First-principles data

r2SCAN meta-GGA predicts that the Zn-In-Ga compound ZnInGa6 (P4/mmm, #123) has a gallium 4s occupation number per atom of 1.3, a centroid of the occupied Ga 4s PDOS (EF = 0) of -5.29 eV, a gallium 4p occupation number per atom of 1.9 and a centroid of the occupied Ga 4p PDOS (EF = 0) of -4.30 eV.